Within r2SCAN+rVV10, Ca2SBr2 [P-3m1] is found to have a net magnetization of 0.0 Bohr magnetons per atom.
Zn3Ag2O4 [P3m1, no. 156] was studied in DFT-r2SCAN (remark: the magnetic order is undecided), where its net magnetization equals 0.1 Bohr magnetons per atom.
Within DFT-r2SCAN, Ga2Ni3Ge [Imma, no. 74] is found to have a net magnetization of 0.0 Bohr magnetons per atom.
Within r2SCAN+U+rVV10, VSnMnO6 [P2_1/c, no. 14] (remark: the magnetic order is undecided) is found to have a net magnetization of 0.0 Bohr magnetons per atom.